Formula & Symmetry & Case & Method & Remark & Defect formation energy E^f for a mid-gap Fermi level [eV] \\
\hline
half-Heusler TaPtGa & - & Al_Ga center, under the most favorable growth conditions for the defect & r²SCAN with HSE06 band edges & - & 0.07 \\
CuNbS3 & Pnma, No. 62 & Nb_Cu center, under the most favorable growth conditions for the defect & r²SCAN with HSE06 band edges & further charges may be stable & 1.20 \\